Calculated properties

| Compound | Space group | Method | Volume [Å³ per atom] |
|---|---|---|---|
| CaAu4Ag2 intermetallic | I4/mmm | DFT-PBEsol | 19.0 |
| SrCaNCl | R3m | DFT (r2SCAN) | 20.9 |
| Au2CuSn3 intermetallic | Cmcm | DFT-PBEsol | 21.2 |
| titanium nickel germanide TiNiGe | Pnma | DFT-PBEsol | 13.5 |